Calculated properties

With r2SCAN+rVV10 on rescaled r2SCAN geometries, we obtain for C trapped at a vacancy of N in TiAlN2 in I41/amd (remark: not checked against measurements) a log₁₀(N_vac/N_host) for a trapped C fraction of 0.5 at T = 100 °C of -92.9, a log₁₀(N_vac/N_host) for a trapped C fraction of 0.5 at T = 400 °C of -51.4 and a log₁₀(N_vac/N_host) for a trapped C fraction of 0.5 at T = 800 °C of -32.2.

Calculations on C trapped at a vacancy of Rh in rhodium silicide in Pnma with PBEsol on rescaled r2SCAN geometries (remark: not checked against measurements) yield a log₁₀(N_vac/N_host) for a trapped C fraction of 0.5 at T = 100 °C of -24.4, a log₁₀(N_vac/N_host) for a trapped C fraction of 0.5 at T = 400 °C of -13.7 and a log₁₀(N_vac/N_host) for a trapped C fraction of 0.5 at T = 800 °C of -8.6.